When VN on InP(001) is calculated with r2SCAN with HSE06 band edges (remark: this method failed a lab check: a barrier's change between two contacts on one III–V crystal; this method failed a lab check: a barrier's change between two nitrides or other such compounds on Si or Ge), the electron barrier is 0.157 eV and the hole barrier is 1.18 eV.

When Pm-3m TbHg(100) on I-4 ZnGa2S4(100) is calculated with r2SCAN+rVV10 with HSE06 band edges (remark: this method failed a lab check: a barrier's change between two metals on one substrate; 4f levels left out), the electron barrier is 1.07 eV and the hole barrier is 2.50 eV.

We ran r2SCAN+rVV10 with HSE06 band edges on I4/mcm CuAl2(110) on P-3m1 BaMg2Sb2(0001) (remark: this method failed a lab check: a barrier's change between two metals on one substrate) and found that its electron barrier is 0.643 eV and its hole barrier is 0.523 eV.

We ran r2SCAN with HSE06 band edges on a Re/AlSb(001) Schottky contact (remark: this method failed a lab check: a barrier's change between two contacts on one III–V crystal; this method failed a lab check: a barrier's change between two nitrides or other such compounds on Si or Ge) and found that its electron barrier is 1.01 eV and its hole barrier is 0.559 eV.

When face-centered cubic Al(111) on a rhombohedral RbLaS₂(0001) substrate is calculated with r2SCAN+rVV10 with HSE06 band edges (remark: this method failed a lab check: a barrier's change between two metals on one substrate), the electron barrier is 3.07 eV and the hole barrier is 0.359 eV.

We ran r2SCAN+rVV10 with HSE06 band edges on Fm$\bar{3}$m NbN(100) on a P$\bar{1}$ Ca$_{2}$V$_{2}$O$_{7}$(100) substrate (remark: this method failed a lab check: a barrier's change between two metals on one substrate) and found that its electron barrier is 0.617 eV and its hole barrier is 3.89 eV.

We ran r2SCAN+rVV10 with HSE06 band edges on Im$\bar{3}$m Ir$_{3}$Ge$_{7}$(110) on a F$\bar{4}$3m CdSe(110) substrate (remark: this method failed a lab check: a barrier's change between two metals on one substrate) and found that its electron barrier is 0.0291 eV and its hole barrier is 1.36 eV.

We ran r2SCAN+rVV10 with HSE06 band edges on Pmmn Cu$_{3}$Al(100) on a P$\bar{4}$m2 HgCdTe$_{2}$(100) [zincblende (110)] substrate (remark: this method failed a lab check: a barrier's change between two metals on one substrate) and found that its electron barrier is -0.414 eV and its hole barrier is 0.847 eV.

We ran r2SCAN+rVV10 with HSE06 band edges on Pm$\bar{3}$m NiAl(110) on a Pnma YScO$_{3}$(001) substrate (remark: this method failed a lab check: a barrier's change between two metals on one substrate) and found that its electron barrier is 3.03 eV and its hole barrier is 3.28 eV.

We ran r2SCAN+rVV10 with HSE06 band edges on P6$_{3}$/mmc Lu(10$\bar{1}$0) on a F$\bar{4}$3m ZnS(100) substrate (remark: this method failed a lab check: a barrier's change between two metals on one substrate) and found that its electron barrier is 1.39 eV and its hole barrier is 2.02 eV.

We ran r2SCAN+rVV10 with HSE06 band edges on Im-3m Cs(110) on P-4m2 Ga2AsP(112) [zincblende (110)] (remark: this method failed a lab check: a barrier's change between two metals on one substrate) and found that its electron barrier is 0.753 eV and its hole barrier is 1.01 eV.

When Ru on CdSe(10-10) is calculated with r2SCAN with HSE06 band edges (remark: this method failed a lab check: a barrier's change between two contacts on one III–V crystal; this method failed a lab check: a barrier's change between two nitrides or other such compounds on Si or Ge), the electron barrier is -0.274 eV and the hole barrier is 1.69 eV.